tetragonal ordered CuIn0.5Ga2.5P2S2 (I-42m) | DFT-PBEsol | E_mix (ref. CuIn3P2S2 and CuGa3P2S2, both P-4m2) 13.04 meV/atom